Simulation summary

At the LDA level, OsBaF6 (#166) (remark: doubtful: it includes the strain energy of another functional's geometry) shows a formation enthalpy of -2.71 eV atom⁻¹. According to r²SCAN, Au3Ge (#59) (remark: doubtful: it relaxed to a cell whose proportions differ from the given one's by over 8%) has an atomic volume of 17.9 Å^3/atom. According to WC, body-centered cubic germanium (#229) has a density of states within about 0.2 eV of the Fermi energy of 0.500 states/eV per atom and a ⟨vF⟩ of 15.61 10⁵ m/s. According to r²SCANh, GaCuP2Se6 (#163) has a calculated smallest valence-to-conduction band gap at the same k-point of 1.086 eV. According to r²SCAN, Cr8Nb (#139) has a density of states within about 0.2 eV of the Fermi energy of 0.587 states/eV per atom. At the r²SCAN level, Y3ZrIr2Rh2 (P4mm) shows a formation enthalpy of -0.92 eV atom⁻¹. At the PBEsol+SOC level, GaNi2La (#194) shows a density of states within about 0.2 eV of the Fermi energy of 0.736 states/eV per atom. At the SCAN+rVV10 level, Sc2AuS (Cmcm) shows a density of states within about 0.2 eV of the Fermi energy of 0.470 states/eV per atom.